Calculated properties

| formula | symmetry | system | method | remark | work function [eV] |
|---|---|---|---|---|---|
| cubic Mn-Pt compound Mn3Pt(111) surface | #221 | 4.1 Å thick | HSE06 | doubtful | 4.53 |
| tetragonal SrRuNiSi2 (strontium ruthenium nickel silicide) | #119 | (100) facet, 8.0 Å thick | r2SCAN | - | 3.86 |
| Ti-Ru-Al compound Ti3Ru4Al | - | (100)-cut slab, thickness ≈ 9 Å, indexed as {110} in the underlying cubic cell | r2SCAN | - | 4.60 |
| tetragonal Fe-Ir-Zn compound Fe2Ir3Zn(110) surface | #123 | 7.6 Å thick | MVS | doubtful | 4.84 |
| tetragonal La-Pd-Al compound LaPd5Al2(100) surface | #139 | 8.3 Å thick | PBEsol | - | 4.09 |
| cubic Ba-Mg compound BaMg3(110) surface | #225 | 5.5 Å thick | r2SCAN | - | 2.49 |
| tetragonal Fe-Co-Pt-Ni compound Fe2CoPt2Ni(110) surface | #99 | 3.7 Å thick | r2SCAN | - | 4.90 |
| Hf2MoPtSi2 | Pmc21 | (110) surface, 10.1 Å film | r²SCAN+SOC | - | 4.71 |
| rhombohedral Au-Cu-Zn compound Au2CuZn4(0001) surface | #166 | 20.4 Å thick | r2SCAN | doubtful | 4.25 |
| SrCa2Cu9 | C2/m | (100) surface, 4.2 Å film | HSE06 | doubtful | 3.14 |
| monoclinic Ba-Pt-Pd compound Ba8Pt3Pd2(110) surface | #12 | 15.3 Å thick | BEEF-vdW | doubtful: the differences between the cells may be largely numerical noise or rounding | 2.54 |
| BaPdZnSb2 | P4/nmm | (110) surface, 7.1 Å film | HSE06 | - | 3.89 |
| PdNi3B2 | Fmm2 | (110) surface, 5.6 Å film | SCAN+rVV10 | - | 4.98 |
| Zr3Sn | Pm-3m | (111) surface, 12.7 Å film | PBEsol | - | 4.20 |
| cubic Ra2Si (radium silicide) | #225 | (311) facet, 9.7 Å thick | PBEsol | - | 2.06 |
| hexagonal Ti-Au-Al compound TiAuAl(11-20) surface | #194 | 4.4 Å thick | r²SCAN+D3(BJ)+SOC | - | 4.71 |
| tetragonal CsIF(001) surface | #139 | 10.5 Å thick | r²SCAN+D3(BJ) | - | 6.30 |
| rhombohedral Mn-Ni compound MnNi3(0001) surface | #166 | 4.0 Å thick | PBEsol | - | 4.87 |
| orthorhombic Ti-V-Mn compound TiV2Mn(100) surface | #71 | 8.8 Å thick | r2SCAN | doubtful | 3.77 |
| monoclinic Ba-Sr-Ca compound BaSr4Ca8(110) surface | #12 | 5.2 Å thick | optB88-vdW | - | 2.64 |
| LaRhPdGa2 | P4/nmm | (100) surface, 8.7 Å film | vdW-DF3-opt2 | - | 4.04 |
| tetragonal ZrTiSi (zirconium titanium silicide) | #139 | (001) facet, 22.0 Å thick | LDA | - | 3.56 |
| tetragonal Mo-Pt compound Mo5Pt4(110) surface | #139 | 17.7 Å thick | r²SCAN+SOC | - | 4.53 |
| tetragonal Fe-Ir-Rh compound FeIr2Rh(100) surface | #139 | 7.6 Å thick | HSE03 | - | 4.74 |
| orthorhombic Ba-Pt-Zn compound BaPtZn3(010) surface | #36 | 18.0 Å thick | PBEsol | doubtful: the cells may differ in a second way, such as a distortion that only some of them made, so their differences needn't come from the stated change | 2.95 |
| RhPd | P-3m1 | (0001) surface, 8.9 Å film | r²SCAN+SOC | - | 5.09 |
| orthorhombic Sr-Pt-Au-Al compound SrPtAuAl5(100) surface | #44 | 10.3 Å thick | vdW-DF2 | - | 3.85 |
| tetragonal Sr-Hg-In compound SrHg2In2(100) surface | #139 | 6.9 Å thick | SCAN+rVV10 | - | 3.81 |
| Hf2Ti4In3 | C2/m | (100) surface, 13.8 Å film | PBEsol | - | 3.86 |
| cubic Hf-Pd-Ag-Al compound HfPdAgAl(110) surface | #216 | 11.4 Å thick | PBEsol | - | 4.26 |
| monoclinic Ti-Pt-Cu-Al compound TiPt2CuAl2(110) surface | #10 | 7.5 Å thick | HSEsol | - | 4.23 |
| Pt5PdCu4 | P4/mmm | (110) surface, 3.9 Å film | HSE06 | - | 5.29 |